We ran rev-vdW-DF2 on BAs in Fmm2 (remark: doubtful) and found that its b-axis length is 7.653 angstrom.